First-principles data

A C atom (in C3H9OSi; bonded to 3 H and Si; one of 2 alike) of the adsorbed product of the step O-H* + SiMe3(OMe) → O-SiMe2(OMe)* + CH4 on am-SiO2 with a surface OH concentration of 4.1 per nm² (θ = 0.69 nm⁻²) was studied in PBEsol ΔSCF on r2SCAN+rVV10 geometries (remark: not checked against measurements; one small patch, and a learned potential made the glass; the surface is metastable, as it has a lower form; the product may have lower forms), where its core-level C 1s binding-energy shift (relative to C bonded to 3 H and Si in gaseous SiMe3(OMe)) equals 0.05 eV. Within PBEsol ΔSCF on r2SCAN+rVV10 geometries, a C atom (in C6H14N; bonded to H, N and 2 C; one of 2 alike) of the adsorbed product of the step SiH3(NiPr2) → SiH3* + NiPr2* on clean Ge(100)-p(2×2) with buckled dimers (θ = 0.78 nm⁻²) (remark: not checked against measurements; the product may have lower forms) is found to have a core-level C 1s binding-energy shift (relative to C bonded to H, N and 2 C in gaseous SiH3(NiPr2)) of -1.10 eV. Within PBEsol ΔSCF on r2SCAN+rVV10 geometries, a C atom (bonded to H and 2 C; one of 4 alike) of intact adsorbed MgCp2 on clean m-HfO2(-111) (θ = 0.76 nm⁻²) (remark: not checked against measurements; partly dissociated, with a bond stretched by over 18%) is found to have a core-level C 1s binding-energy shift (relative to C bonded to H, 2 C and Mg in gaseous MgCp2) of -0.84 eV. A C atom (bonded to 3 Si at 1.79 to 1.83 Å; 0.0 Å from the defect's centre; 0.9 Å into the 4H-SiC from the interface at the C face (000-1) of 4H-SiC) at a C dangling bond (backed by three Si) (charge -1; 0.9 Å into the 4H-SiC from the interface at the C face (000-1) of 4H-SiC) in a stack of nitrogen-containing SiO2 on the ±(0001) surfaces of 4H-SiC was studied in HSE06 ΔSCF (remark: atoms' shifts narrowly missed their lab check; one small model of the interface), where its core-level C 1s binding-energy shift (relative to the same atom without the defect) equals -2.31 eV. Within PBEsol ΔSCF on r2SCAN+rVV10 geometries, a C atom (bonded to 3 H and C) of intact adsorbed Pt(MeCp)Me3 on pristine β-Si3N4(0001) (θ = 0.67 nm⁻²) (remark: not checked against measurements; the surface is metastable, as it has a lower form; partly dissociated, with a bond stretched by over 18%; at best metastable, as a reacted form is lower) is found to have a core-level C 1s binding-energy shift (relative to C bonded to 3 H and C in gaseous Pt(MeCp)Me3) of 0.32 eV. Within r2SCAN ΔSCF on r2SCAN+rVV10 geometries, a C atom (in C4F5; bonded to 2 C and F) of reacted hexafluorobutadiene (split into C4F5 (on Si) and F (on Si)) on F-terminated Si(100)-(2×1) (one F per dimer atom) (θ = 0.85 nm⁻²) (remark: not checked against measurements; other products may be lower) is found to have a core-level C 1s binding-energy shift (relative to C bonded to 2 C and F in gaseous C4F6) of -1.00 eV, an initial-state part of the C 1s shift (relative to C bonded to 2 C and F in gaseous C4F6) of 0.54 eV and a final-state (screening) part of the C 1s shift (relative to C bonded to 2 C and F in gaseous C4F6) of -1.54 eV. A C atom (bonded to 3 H and Si) of intact adsorbed SiMeCl3 on (2×2)-O/Ru(0001) (0.25 ML, hcp hollow) (θ = 0.99 nm⁻²) was studied in RPBE ΔSCF on r2SCAN+rVV10 geometries (remark: not checked against measurements; at best metastable, as a reacted form is lower), where its core-level C 1s binding-energy shift (relative to C bonded to 3 H and Si in gaseous SiMeCl3, after adding the adsorbate-free surface's work function) equals -1.00 eV. A C atom (in C4H12HfN2; bonded to 3 H and N; C-N 1.44 Å) of the adsorbed product of the step Hf(NMe2)3* → Hf(NMe2)2* + NMe2* (earlier: Hf(NMe2)4 dissociates at its bond to NMe2) on TiN(100) (clean surface) (θ = 0.86 nm⁻²) was studied in r2SCAN ΔSCF on r2SCAN+rVV10 geometries (remark: not checked against measurements; the program warned about the relaxation's electronic state; the product may have lower forms; the hole is probably overscreened in this small cell), where its core-level C 1s binding-energy shift (relative to C bonded to 3 H and N in gaseous Hf(NMe2)4, a mean over 8 such atoms, after adding the adsorbate-free surface's work function) equals -1.81 eV and its final-state (screening) part of the C 1s shift (relative to C bonded to 3 H and N in gaseous Hf(NMe2)4, a mean over 8 such atoms, after adding the adsorbate-free surface's work function) equals -1.61 eV. A C atom (in a molecule with no bond to the surface; bonded to 2 H, C and Si) of intact adsorbed Si(nPr)Cl3 on bare Cu(111) (coverage 1.14 per nm²) was studied in PBEsol ΔSCF on r2SCAN+rVV10 geometries (remark: not checked against measurements; at best metastable, as a reacted form is lower), where its core-level C 1s binding-energy shift (relative to C bonded to 2 H, C and Si in gaseous Si(nPr)Cl3, after adding the adsorbate-free surface's work function) equals -1.24 eV. A C atom (bonded to 2 H and 2 C; one of 2 alike) of intact adsorbed BuSH on OH-terminated m-ZrO2(-111) (4.5 bridging OH nm⁻²) (θ = 0.75 nm⁻²) was studied in PBEsol ΔSCF on r2SCAN+rVV10 geometries (remark: not checked against measurements; at best metastable, as a reacted form is lower; a bond of the surface opens), where its core-level C 1s binding-energy shift (relative to C bonded to 2 H and 2 C in gaseous BuSH, the lower in binding energy of 2 such) equals -1.10 eV. A C atom (bonded to H and 2 C) of intact adsorbed acetylacetone (enol) on AlN(0001), with three F for every four top Al atoms (coverage 1.00 per nm²) was studied in PBEsol ΔSCF on r2SCAN+rVV10 geometries (remark: not checked against measurements; the slab has an unscreened polarization field; a bond of the surface opens), where its core-level C 1s binding-energy shift (relative to C bonded to H and 2 C in gaseous Hacac) equals 0.68 eV. Within PBEsol ΔSCF on r2SCAN+rVV10 geometries, a C atom (in a molecule with no bond to the surface; bonded to H and 2 C; one of 4 alike) of intact adsorbed benzotriazole on hydroxyl-covered (0001) face of alpha-Al2O3 bearing 15.3 bridged OH groups per square nanometre (θ = 0.73 nm⁻²) (remark: not checked against measurements) is found to have a core-level C 1s binding-energy shift (relative to C bonded to H and 2 C in gaseous benzotriazole, a mean over 4 such atoms) of -1.11 eV. Within PBEsol ΔSCF on r2SCAN+rVV10 geometries, a C atom (bonded to 3 H and C; one of 12 alike) of intact adsorbed Hf(OtBu)4 on clean (110) surface of molybdenum (θ = 0.65 nm⁻²) (remark: not checked against measurements) is found to have a core-level C 1s binding-energy shift (relative to C bonded to 3 H and C in gaseous Hf(OtBu)4, after adding the adsorbate-free surface's work function) of -0.52 eV. Within PBEsol ΔSCF on r2SCAN geometries, a Re_C center in cubic diamond (carbon) (charge -1, atom: C with 3 C at 1.50 Å and 1 Re at 1.84 Å, 1.8 Å from the defect) (remark: such values missed their lab check; one k-point can split like atoms by about 0.3 eV) is found to have a core-level C 1s binding-energy shift (relative to the perfect crystal) of -2.57 eV. Within PBEsol ΔSCF on r2SCAN+rVV10 geometries, a C atom (bonded to H and 2 C; one of 3 alike) of intact adsorbed pyridine on Si0.5Ge0.5(100)-(2×1), with one Cl on each dimer atom (coverage 0.82 per nm²) (remark: not checked against measurements; one random arrangement of the alloy; a bond of the surface opens; less sure, as electrons probably drifted into a level that the hole pulls down) is found to have a core-level C 1s binding-energy shift (relative to C bonded to H and 2 C in gaseous pyridine, a mean over 3 such atoms) of 0.37 eV. Within PBEsol ΔSCF on r2SCAN+rVV10 geometries, a C atom (in C9H21O3Ti; bonded to 3 H and C; C-C 1.52 Å; one of 2 alike) of the adsorbed product of the step Ti(OiPr)4 → Ti(OiPr)3* + OiPr* on unfunctionalized (10-10) face of ZnO in the wurtzite structure (θ = 0.75 nm⁻²) (remark: not checked against measurements; the product may have lower forms) is found to have a core-level C 1s binding-energy shift (relative to C bonded to 3 H and C in gaseous Ti(OiPr)4) of 0.56 eV.